Calculated properties

[RPBE//rev-vdW-DF2] elementary step CH3C(CH3)N* + O* → CH3C(CH2)N* + OH* on Mo(321): E_act vs. separately adsorbed reactants = 1.37 eV
[r2SCAN+rVV10 on rescaled PBEsol geometries] Ru [P6_3/mmc], step edge parallel to [-12-10] (vicinal tilt toward (0001)) between (10-11) terraces, one-layer step derived from non-reconstructed vicinal (10-12), 6.0 Å terraces capped by a narrowly spaced plane pair, energetically preferred edge termination at the PBEsol level, its lowest-coordination site being Ru with 7 nearest neighbors (remark: such dipoles came out smaller than the few measured ones): step-induced dipole moment μ per edge repeat (μ > 0 lowers the work function) = 0.169 D
[BEEF-vdW on rescaled rev-vdW-DF2 geometries] substitutional Si impurity at a lattice site 2.2 Å beneath the (110) surface of Nb (remark: the same calculation in rev-vdW-DF2 missed its lab check on pure metals): E_sub (Si replacing Nb, solid Si and Nb as references) = -0.71 eV, ΔE_seg (this site minus the equivalent site at 4.6 Å depth) = 0.34 eV
[PBEsol on HSE06 geometries] 4H-SiC, hydrogen–magnesium complex (H(i)–Mg(Si)), 4H polytype, charge +1, spin 1, on the quasi-cubic site of Si, about Cs symmetry, nucleus: Mg with 4 C at 2.10 to 2.16 Å, part of the defect, 2.13 Å from the atom with the most spin (remark: the isotropic part lacks core polarization): ²⁵Mg isotropic hyperfine coupling constant = 3.33 MHz, anisotropic ²⁵Mg hyperfine coupling constant b (A∥ = a + 2b) = 1.09 MHz
[rev-vdW-DF2//r2SCAN+rVV10] clean Cu(111), reaction HfCp(NMe2)3 → Hf(C5H5)(NMe2)2* + NMe2* (HfCp(NMe2)3 = (cyclopentadienyl)tris(dimethylamido)hafnium) at a full inhibitor layer of methanethiol (bound by MeSH → CH3S* + ½ H2; 6.1 per nm²), less one molecule per cell,, A = 1.48 nm² per cell (remark: not checked against measurements; an unconfirmed saddle; the inhibitors move aside, over an unknown barrier): ΔE‡ relative to the separated reactants = 0.79 eV, E_TS − E_IS, with the adsorbed state as initial state (IS) = 1.55 eV, transition-state destabilization by the inhibitor (positive if raised), inhibited minus uninhibited surface at their respective best sites = 0.98 eV
[r2SCAN-D4//ωB97X-D3(BJ)] gaseous FeI, name: iron monoiodide (remark: not checked against measurements; a ground state's spin is unsure; probably a little low, as the bonds to iodine come out too short): EA (vertical) = 1.79 eV
[r2SCAN] InP [F-43m], fully relaxed (001)[110] shear deformation: strain energy at 21% shear strain = 153.3 meV atom⁻¹, strain energy at 24.5% shear strain = 203.4 meV atom⁻¹, strain energy at 28% shear strain = 257.8 meV atom⁻¹, strain energy at 31.5% shear strain = 314.3 meV atom⁻¹, strain energy at 35% shear strain = 370.7 meV atom⁻¹, strain energy at 38.5% shear strain = 429.3 meV atom⁻¹
[rev-vdW-DF2//r2SCAN+rVV10] fluorinated monoclinic ZrO2(-111), with 18.0 F per nm², etch step *ZrF5 + *O + HF(g) + H2O(g) → *ZrF5-F + *O-H + H2O(g) (HF splitting its H-F bond over ZrF5 and O, with H2O as the proton's relay), 1.33 nm² cell (remark: not checked against measurements; other bonds change too; the product isn't quite the equation's; the surface is metastable, as it has a lower form): energy change of reaction, separated reactants to products after desorption = 0.22 eV
[HISS] alpha-GaN, nitrogen antisite on the gallium site (N(Ga)), net spin moment: 0 μB for charge +2, 1 μB for charge +1, metastable defect configuration for charge +1 (remark: a lower electronic state was found; such values missed their lab check): vertical photoluminescence energy for electron capture at charge +2 = 1.74 eV, vertical photoionization energy for electron emission from charge state +1 = 3.78 eV, vertical photoluminescence energy for hole capture at charge +1 = 0.28 eV, vertical valence-band-to-defect transition energy, initial charge +2 = 2.32 eV
[optB86b-vdW on r2SCAN geometries] WSi2 [I4/mmm], ruthenium impurity atoms dissolved, chemical potentials bounded by the elemental phases or spontaneous vacancy formation, competing compounds not considered (remark: the same calculation in r2SCAN missed its lab check; may not be converged with the cell's size; this route is in doubt): W-rich equilibrium activation enthalpy of diffusion via V_W, with its most stable site as the zero of energy = 9.17 eV, equilibrium activation energy Q for diffusion via W vacancies in the Si-rich limit, measured from its lowest-energy site = 8.25 eV
[r2SCAN] sinoite (Si2N2O), phosphorus–carbon complex (P(Si)–C(N)), charge 0, atom: P with 1 O at 1.60 Å, 1 C at 1.65 Å and 2 N at 1.67 to 1.68 Å, part of the defect: ground-state Bader charge of P = 3.34 e
[r2SCAN] amorphous In-Ga-Zn-O (In:Ga:Zn = 1:1:2), O atom (bonded to 2 Ga and 2 Zn; 3.00 Å from the defect) at interstitial H (charge +1; as a hydroxyl; nearest metals In at 2.5 Å, Zn at 2.5 Å, Zn at 2.5 Å, Ga at 2.9 Å and In at 3.2 Å) (remark: not checked against measurements; a learned potential made the glass; without the cell's charged background, about 0.2 eV higher per unit of positive charge; with the core hole its sign may differ): initial-state oxygen 1s core-electron binding energy minus its mean value in the film without defects = 1.12 eV, ΔE_B(O 1s, initial state) with respect to the same site in the defect-free cell = 0.41 eV